r2SCAN+rVV10 predicts that trilead tetraoxide (Pb₃O₄) (P2₁/c) has a mean Pb–neighbor distance (3 nearest neighbors) of 2.198 Å.